Calculated properties

compound  space group  case  functional  remark  energy relative to the ordered C2/m structure [meV per atom]
MgZnO2  Cm  -  rigid-ion Morse (force field)  -  1.024
Ti2CrN3  Immm  -  PW91  doubtful: it includes the strain energy of another functional's geometry  -11.92
Na2ZnSnO4  P1  -  DFT (PBEsol)  -  14.31
PtSSe  P-1  P-1 order with 54% unlike pairs  r²SCAN+rVV10  doubtful: it includes the strain energy of another functional's geometry  1.075
ordered PbS0.75Te0.25  Cm  P1 order with 46% unlike pairs  PET-OMAD-S (machine-learned potential)  -  14.43
YSc2In2N5  P-1  -  r²SCAN+rVV10  doubtful: it includes the strain energy of another functional's geometry  9.138
Pb3Se2Te  C2/c  -  rev-vdW-DF2  doubtful: it includes the strain energy of another functional's geometry  3.889
SnGeTe2  C2/m  R-3m order  r2SCAN meta-GGA  -  -10.07
SnIn  Fd-3m  -  MACE-MPA-0 (machine-learned potential)  -  0.924
YScN2  P-1  -  DFT (PBE)  -  3.930
ordered Cd0.75Zn0.25O  P1  -  DFT (PBE)  doubtful: the cells may differ in a second way, such as a distortion that only some of them made, so their differences needn't come from the stated change  -9.802
MoSeTe  Imm2  Imm2 order with 55% unlike pairs  PET-MAD-S 1.6 (machine-learned potential)  doubtful: it includes the strain energy of another functional's geometry  -1.174